Calculated properties

InAlAs2 (space group P3m1) / DFT-PBEsol / average volume per atom 25.4 Å³ per atom
triclinic NiPtPd2Si4 (space group P-1), superlattice with a 2 + 2 repeat / MACE-MPA-0 (machine-learned potential) / average volume per atom 14.2 Å³ per atom
NiClBr, two-dimensional (2D) nanosheet, double layer, interlayer rotation 180°, Cl at the Br top site / MS2 / largest local spin magnetic moment μ_spin 1.587 μ_B
ScSbSe2Te, two-dimensional (2D) nanosheet, double layer, interlayer rotation 180°, Te at the Se top site / HSE03 (remark: doubtful: the gap is so narrow that the bands may be crossed or inverted) / calculated E_gap 0.06 eV